Simulation summary

At the PBE0-D3(BJ)/SMD//B3LYP-D4 level, HF2⁻ attack on a Si(OSiH3)(OH)2-OSiH3 cluster representing SiO2 with Si–O bond rupture in aqueous medium (4 added explicit waters, c(etchant) = 1 mol/L, along the associative path) (remark: this method missed its lab check; the change with temperature is unreliable) shows a log10 of the Eyring rate constant per bond (s⁻¹) at 80 °C and 1 M etchant of 4.0.
According to optB86b-vdW on r2SCAN geometries, Ir migration by the vacancy mechanism in TaC [Fm-3m] (on Ta's site, paired with a vacancy of Ta, rich limits set by the pure elements or spontaneous vacancies, ignoring other compounds) (remark: the same calculation in r2SCAN missed its lab check; diffusion in real samples may be far faster) has an activation energy for diffusion including vacancy formation in the tantalum-rich limit of 7.45 eV and an activation energy for diffusion including vacancy formation in the carbon-rich limit of 6.85 eV.
At the LAK on r2SCAN geometries level, an In atom (bonded to 5 O; 3.90 Å from the defect) at an O vacancy (charge +2; the missing O was bonded to 4 In; nearest metals In at 2.3 Å, In at 2.4 Å, In at 2.5 Å, In at 2.8 Å and In at 3.0 Å) in amorphous ternary oxide containing indium and gallium in a mole ratio of 2 to 1 (remark: such values missed their lab check, which had only other elements; a learned potential made the glass) shows a ¹¹⁵In nuclear quadrupole coupling constant (C_Q) of -110 MHz.
At the HSE06 at r2SCAN's lattice level, Ca on Al's site next to Si on Al's site in wurtzite AlN [P63mc] (charge +1, C1 symmetry) shows a mean Si–N distance (defect Si to 2 N neighbours) of 1.744 Å.
At the ωB97M-V/SMD//B3LYP-D4 level, H3O⁺-assisted hydrolysis of SiF3–NHBH2 (a cluster mimicking SiBN) at the Si–N bond in water (3 added explicit waters, c(etchant) = 1 mol/L, along the associative path) (remark: this method missed its lab check; probably too high, as the hydronium must stay beside the bond) shows an electronic energy of the reactant complex relative to the isolated reactants of -20.2 kJ mol⁻¹, an electronic energy of TS1 (Si–O bond formation) relative to the isolated reactants of -17.9 kJ mol⁻¹, an electronic energy change from the separated reactants to the first intermediate (adduct) of -26.6 kJ mol⁻¹, an electronic energy at the second saddle point (forming Si···O bond) with the separated reactants taken as zero of 21.0 kJ mol⁻¹, a ΔE_elec of INT2 (adduct) vs. separated reactants of -9.1 kJ mol⁻¹ and a third-step (H transfer) transition-state electronic energy relative to the reactants at infinite separation of 4.3 kJ mol⁻¹.
At the HSE06 level, a phosphorus–silicon defect pair (P(Si)–Si(Hf)) in hafnon (HfSiO4) (lowest-energy structure taken separately for each charge) (remark: the supercell may bias an open shell's anisotropy; a charge isn't stable at this strain; not checked against measurements) shows a strain-induced shift in formation energy under -2% in-plane biaxial strain on (001), charge state q = 0 of -234 meV.
According to harmonic transition-state theory on r2SCAN+rVV10//rev-vdW-DF2, the reaction SiCl4* → SiCl3* + Cl* on Ru/Si-terminated CsCl-type RuSi(110) precovered with 12.3 O per nm² (0.97 nm² cell) (remark: the same calculation in rev-vdW-DF2 missed its lab check on clean surfaces' barriers; the surface itself rearranges; the layer rearranges into a lower form than its reference; an adsorbed state may be short-lived; the layer has a lower arrangement that the search missed; counts from the reactant's rearranged layer; the search may have missed a lower arrangement of the layer; may include a further rebuilding of the surface; only an estimate, as no saddle converged; may be too fast, as any rise to the separated fragments isn't counted; DFT didn't follow the whole path) has a log10 of the rate constant of the forward reaction in s⁻¹ at 200 °C of -10.5, a log10 of the rate constant of the forward reaction in s⁻¹ at 300 °C of -6.4 and a log10 of the rate constant of the forward reaction in s⁻¹ at 400 °C of -3.6.
At the r2SCAN+rVV10 with HSE06 band edges level, a manganese interstitial (Mn(i)) in tetragonal ZnMgSe2 [P-4m2, No. 115] (chemically ordered alloy) (remark: a lower state may be missing) shows a zero-phonon line energy E_ZPL for capture of a hole by the defect with charge +1 of 1.93 eV, a reorganisation energy λ for hole capture by a centre of charge +1 of 0.95 eV, an average phonon energy for hole capture in charge state +1 of 21 meV, a lower-bound Huang-Rhys factor for capture of a hole by the defect with charge +1 of 45.7, a classical hole capture barrier from the configuration coordinate diagram (initial charge +1) of 0.25 eV and an emission FWHM at room temperature for hole capture in charge state +1 of 0.53 eV.
At the G0W0@ωB97X-D3(BJ)//ωB97X-D3(BJ) level, gaseous LaCl3(PMe3) (name: trichloro(trimethylphosphine)lanthanum) (remark: not checked against measurements) shows an electron binding energy of occupied level 7, numbered downward from the highest with degenerate levels taken together of 14.9 eV, an electron binding energy of occupied level 8, numbered downward from the highest with degenerate levels taken together of 15.6 eV, an electron binding energy of occupied level 9, numbered downward from the highest with degenerate levels taken together of 15.9 eV, an electron binding energy of occupied level 10, numbered downward from the highest with degenerate levels taken together of 18.4 eV, an electron binding energy of occupied level 11, numbered downward from the highest with degenerate levels taken together of 22.6 eV and an electron binding energy of occupied level 12, numbered downward from the highest with degenerate levels taken together of 23.2 eV.
According to binary-encounter-Bethe (BEB) theory on G0W0 levels//ωB97X-D3(BJ), gaseous NbPhF4 (name: tetrafluoro(phenyl)niobium) (remark: not checked against measurements) has a total electron ionization (EI) cross-section maximum of 21.8 Å² and a peak position of the electron-impact ionization cross section of 88 eV.
At the optB88-vdW//rev-vdW-DF2 level, the reaction Ti(N(CH3)2)2Cl2(g) + 6 SiH3Cl(g) → TiSi2(s) + 4 SiH2Cl2(g) + 2 CH3NCH2(g) + 6 H2(g) (remark: this method missed its lab check, putting depositions too far uphill) shows an electronic energy of reaction of 2.80 eV, a free energy of reaction, ΔG_r, at 200 °C and a partial pressure of 1 bar for each gas of -0.37 eV, a free energy of reaction, ΔG_r, at 300 °C and a partial pressure of 1 bar for each gas of -0.93 eV and a free energy of reaction, ΔG_r, at 400 °C and a partial pressure of 1 bar for each gas of -1.50 eV.
At the HSE06 level, B on Si's site with added H near the interface of HfO2 on Si(001) (3.1 Å into the Si from interface 1, the upper (001) face of Si against HfO2) (remark: one site in one model; the passivant doesn't stay bonded at the defect; its depth differs with its charge; not checked against measurements) shows an E_bind (E_F at Si VBM, relative to interstitial H at 7.9 Å depth in Si, positive = bound) of 1.16 eV, an E_b (relative to H_i at 7.9 Å depth in Si, E_F = E_V + E_g/2 of Si, positive if bound) of 1.29 eV and a binding energy relative to interstitial H at a depth of 7.9 Å in the Si (positive if bound) with the Fermi level at the Si conduction band minimum of 0.65 eV.
At the r2SCAN+rVV10 level, the band of the rock of GeH3 bonded to Ge (2 modes per cell) at the reacting site after the step GeH4(g) → GeH3* + H* (at the two atoms of one dimer (bare Ge and bare Ge)) on clean Ge(001)-(2×1) surface (supercell cross-section 2.6 nm²) (remark: not checked against measurements; the product may have lower forms) shows an IR intensity per cell with the field normal to the surface of 0.8 km/mol.
At the HSE06 level, a vacancy–fluorine defect pair (V(Ca)–F(i)) in alpha-CaF2 (lowest-energy structure taken separately for each charge) (remark: not checked against measurements) shows a relaxation volume in charge state -2 with the Fermi level at the valence band maximum of 23.5 Å3 and a relaxation volume ΔV_rel of the -2 charge state, Fermi energy at the conduction band edge of -0.9 Å3.
According to r2SCAN, selenium at the oxygen position (Se(O)) in monoclinic Ga2O3 (3-fold Ga-coordinated O site, mean distance 1.91 Å, total magnetic moment 1 μB for q = +1 and 0 μB for q = 0) (remark: one charge is never the lowest (negative U); this method missed its lab check) has a transition level ε(+/0) measured from the VBM of 0.72 eV and a transition level ε(+/0) measured down from the CBM of 2.30 eV.
According to r2SCAN with HSE06 band edges, zinc at the barium position (Zn(Ba)) in rhombohedral TiBaO3 [R3m, No. 160] (remark: the carriers may be the host's own; a charge may not be stable; a further charge may be stable) has a most positive stable charge of 4 e.
According to r2SCAN-D4 on a saddle from the learned potential OrbMol-v2, the gas-phase oxidative addition Ir(EtCp)(CO) + Si2H6 → Ir(EtCp)(SiH3)2(CO) (remark: not checked against measurements; DFT didn't confirm this saddle; strong spin-orbit coupling is left out) has a triplet transition-state electronic energy versus separated reactants of -29.1 kJ mol⁻¹.
According to LC-ωPBE-D3(BJ)/SMD//B3LYP-D4, H3O⁺-assisted cleavage of the Si-H bond of Si(OH)3-H by HF in aqueous solution (extra explicit H2O: 3, etchant: 1 mol/L, preassociated, mechanism: associative) (remark: this method missed its lab check) has a Gibbs energy change ΔG for forming the prereaction complex from the separated reactants at 25 °C of 27.1 kJ mol⁻¹, a relative Gibbs energy of TS1 (Si-F bond forming and H transfer, 25 °C, separated reactants taken as zero) of 69.3 kJ mol⁻¹, a ΔG of the adduct intermediate with respect to the separate reactants at 25 °C of 49.8 kJ mol⁻¹, a free energy of the Si–H cleavage/H-transfer transition state TS2 at 25 °C relative to the reactants at infinite separation of 77.5 kJ mol⁻¹ and a relative Gibbs energy of the post-reaction complex (25 °C, separated reactants as zero) of -77.9 kJ mol⁻¹.
According to r2SCAN+rVV10, a surface N atom (bonded to 5 Ti, and to Ta of the adsorbate; 0.1 Å above the adsorbate-free surface's top heavy atom) beside intact adsorbed TaF5 on clean TiN(100) (areal coverage of 0.86 per square nanometer) has a d_min(N–Ti) of 2.09 Å, a longest N–Ti bond length of 2.21 Å and a length of the N-Ta bond to the adsorbed species of 2.03 Å.
At the RPBE//rev-vdW-DF2 level, CH3O adsorbed on Mo(110) precovered with 2.9 (CH3)3CN per nm² (1.75 nm² cell) (remark: the same calculation in rev-vdW-DF2 missed its lab check on clean surfaces) shows a formation energy relative to CH4(g), H2O(g) and H2(g) of 1.05 eV.
According to PBE0-D3(BJ) on r2SCAN+rVV10 geometries, one NO molecule in amorphous phase of As2Se3 (remark: not checked against measurements; a learned potential made the glass; the search can miss sites where the gas takes an electron or reacts) has a median over 5 cells of the minimum solution energy (relative to the free gas, negative if bound) of -0.19 eV.
According to r2SCAN+rVV10//rev-vdW-DF2, atomic nickel adsorbed as a layer on Al-terminated NiAl(100) (cell cross-section 1.0 nm^2) (remark: not checked against measurements; lies above a mixture of thinner and denser layers in rev-vdW-DF2; may include the slab's own magnetism) has an average formation energy per adsorbate with respect to solid Ni, 14.1 adsorbates/nm² of -0.08 eV and an average formation energy per adsorbate with respect to solid Ni, 16.1 adsorbates/nm² of -0.02 eV.
According to DD-r2SCAN, a carbon–strontium defect pair (C(O)–Sr(Hf)) in monoclinic HfO2 (lowest-energy structure taken separately for each charge) (remark: its two charges lie on unlike sites or axes; not checked against measurements) has a transition level ε(-/2-) measured from the VBM of 4.21 eV, a shift per unit pressure of the (-1/-2) defect level measured from the valence band edge, E_T − E_V of -1 meV/GPa and a pressure coefficient of the depth of the (-1/-2) charge transition level below the conduction band edge of 9 meV/GPa.
According to rev-vdW-DF2, CoH(PF3)4 adsorbed on the Si-terminated CoSi2(111) surface precovered with 6.1 Si atoms/nm² (cell cross-section 1.49 nm^2) has a net Bader charge of the adsorbate of -0.15 e, an adsorption-induced work function change of -0.07 eV and a highest-frequency harmonic mode of the adsorbate of 1933 cm-1.
At the HSE06 on r2SCAN geometries level, a Zn atom (neighbours O at 1.83, 1.92 and 1.93 Å; nearest metal Zn at 2.78 Å; 2.28 Å from the defect) at an O vacancy (charge +2; the missing O was bonded to 1 In and 3 Zn; nearest metals Zn at 2.3 Å, In at 2.4 Å, Zn at 2.8 Å, Zn at 2.9 Å and Zn at 3.0 Å) in amorphous ternary oxide containing indium and zinc in a mole ratio of 1 to 2 (remark: such values missed their lab check; a learned potential made the glass) shows a ⁶⁷Zn quadrupole coupling constant (C_Q) of 56.1 MHz and an electric field gradient asymmetry parameter of 0.46.
At the HSE06 on r2SCAN geometries level, an O atom (neighbours Ga at 1.87 Å (which has 4 O), Zn at 1.97 Å (4 O), Zn at 2.03 Å (4 O), Zn at 2.43 Å (5 O); 2.29 Å from the defect) at an O vacancy (charge +2; the missing O was bonded to 1 Ga and 2 Zn; nearest metals Zn at 2.0 Å, Ga at 2.0 Å, Zn at 2.2 Å, Ga at 3.2 Å and Zn at 3.2 Å) in amorphous ternary oxide containing gallium and zinc in a mole ratio of 1 to 2 (remark: such values missed their lab check; a learned potential made the glass; includes a lasting rearrangement of the glass) shows a C_Q(¹⁷O) of 4.41 MHz and an electric field gradient asymmetry parameter of 0.75.
At the LC-ωPBE-D3(BJ)/SMD//B3LYP-D4 level, the wet-etch step in which HF2⁻(aq) breaks the Si-Si bond of Si(SiH3)(SnH3)(OH)-SiH3 (cluster model of SiGeSn) (3 added explicit waters, c(etchant) = 1 mol/L, along the associative path) (remark: this method missed its lab check; the change with temperature is unreliable) shows a log10 of the Eyring rate constant per bond (s⁻¹) at 80 °C and 1 M etchant of -2.3.
At the HSE06-D3(BJ)//r2SCAN+rVV10 level, the reaction H2O → OH* + H* (dissociative adsorption) on clean Si(100) p(2×2) with buckled dimers (slab area 1.18 nm² per cell) (remark: not checked against measurements; the path was followed in a higher electronic state) shows an energy of reaction from isolated reactants to product of -2.41 eV.
At the PBEsol on r2SCAN geometries level, an excess Ca atom in non-crystalline Zn2SiO4 (Fermi energy at midgap) (remark: not checked against measurements; a learned potential made the glass) shows a thermodynamically stable charge state of 2 e.
According to LC-ωPBE-D3(BJ)/SMD//B3LYP-D4, the aqueous cleavage of the Zr-O bond of Zr(OH)3-OZr(OH)3 (a cluster model of ZrO2) by water (2 further explicit waters, in pure water, hydrolysis) (remark: this method missed its lab check; rough, as its top isn't a saddle; the metal has fewer neighbors than in many solids, so may react far more easily than its film; the metal may hold too few waters; ωB97M-V's barriers on metals are below measured ones; forms with a further bridge, which can be much lower, were left out) has a Gibbs free energy barrier at 25 °C (largest rise from the reactants or any preceding minimum) of 48.5 kJ mol⁻¹ and a log₁₀(k_TST/s⁻¹) per bond (pure H₂O, 25 °C) of 4.3.
At the PBEsol level, copper at the carbon position (Cu(C)) in 3C-SiC (neutral defect with 3 unpaired electrons) (remark: its small supercell probably lowers the symmetry; from a small supercell, whose images affect the defect strongly) shows a Cu–Si interatomic distance (4 closest Si neighbours) of 2.13 Å and a radial force constant k_r between Cu and each of its 4 nearest Si neighbours of 12.0 eV/Å².
At the RPBE level, a single Fe adatom at a B step (with a triangular microfacet) of Zn(0001) (remark: the same calculation in r2SCAN+rVV10 missed its lab check on metal adatoms; the adatom is metastable, as it's lower once it enters or rearranges the surface) shows an adsorption energy at the step foot, relative to the free atom (negative = bound) of -2.898 eV.